Formula	Symmetry	Case	Theory	Remark	Result
yttrium rhodium silicide YRh<sub>2</sub>Si<sub>2</sub>	I4/mmm	(100) facet, film 4.0 angstroms in thickness	DFT-LDA	doubtful	E<sub>vac</sub> − E<sub>F</sub> 4.27 eV
HfSTe	P2<sub>1</sub>/m	-	PBE+D3(BJ)	-	V/N 26.2 A^3/atom
GeSb2STe3	R3m	-	rev-vdW-DF2	-	cell parameter a 4.191 Å; c 39.84 Å; ρ 6.009 g cm⁻³; mean NN distance 2.899 Å; average interlayer distance d 13.28 Å
ordered W<sub>0.5</sub>Mo<sub>0.5</sub>N	P6<sub>3</sub>/mmc	neutral antisite Mo on the W sublattice, biaxially strained by +0.75% in the (0001) plane (ordered-cell indices), supercell of 32 atoms, chemical potentials of the pure elements	SevenNet-0 (machine-learned potential)	-	energy of formation -0.48 eV